Within HSE06, L12 Ni3Fe (Pm-3m, no. 221) ((001) biaxial strain, ε = +1.2%) is found to have a lowest zone-centre optic mode frequency (negative when imaginary) of 202.6 cm⁻¹.

LuCuSi (P63/mmc) was studied in HSE06, where its lowest zone-centre optic mode frequency (negative when imaginary) equals -53.58 cm⁻¹.

Ga2Sb2SeSTe4 (P2/m, no. 10) was studied in r²SCAN+D3(BJ), where its lowest zone-centre optic mode frequency (negative when imaginary) equals -89.83 cm⁻¹.

Within HISS, Zr2Ga (I4/mcm, no. 140) is found to have a lowest zone-centre optic mode frequency (negative when imaginary) of 117.7 cm⁻¹.

RbLiCu2Br4 (I222, no. 23) was studied in HSE06, where its lowest zone-centre optic mode frequency (negative when imaginary) equals 28.02 cm⁻¹.

Within HSE06, CsMgAgS2 (Cmme) (+3% biaxial strain in the (010) plane) is found to have a lowest zone-centre optic mode frequency (negative when imaginary) of 18.50 cm⁻¹.

Within PBEsol, ThNBr (P4/nmm) (-1.5% biaxial strain in the (001) plane, other dimensions held) (remark: doubtful: it relaxed to a cell whose proportions differ from the given one's by over 8%) is found to have a lowest zone-centre optic mode frequency (negative when imaginary) of 88.15 cm⁻¹.

CsRbCd2P2 (P4mm) was studied in r²SCAN, where its lowest zone-centre optic mode frequency (negative when imaginary) equals 60.88 cm⁻¹, its κ_l,avg (300 K) equals 1.959 W m⁻¹ K⁻¹, its in-plane (⊥ c) lattice thermal conductivity at 300 K equals 2.539 W m⁻¹ K⁻¹, its c-axis lattice thermal conductivity at 300 K equals 0.800 W m⁻¹ K⁻¹ and its average lattice thermal conductivity of the isotopically pure crystal at 300 K equals 1.976 W m⁻¹ K⁻¹.

Ti2ZnN (P63/mmc) (-1.2% uniaxial strain along [1-100]) was studied in r²SCAN, where its lowest zone-centre optic mode frequency (negative when imaginary) equals 84.35 cm⁻¹.

Within PBEsol, Pb3CdS2Se2 (R3m, no. 160) (under uniaxial strain of -4.5% in the [11-20] direction, other dimensions fixed) is found to have a lowest zone-centre optic mode frequency (negative when imaginary) of 43.04 cm⁻¹.

Zr2NbC2N (P-3m1, no. 164) was studied in PET-OMAD-S (machine-learned potential), where its lowest zone-centre optic mode frequency (negative when imaginary) equals 144.3 cm⁻¹.

V4FeW3 (Im-3m) was studied in HSE06, where its lowest zone-centre optic mode frequency (negative when imaginary) equals 122.3 cm⁻¹.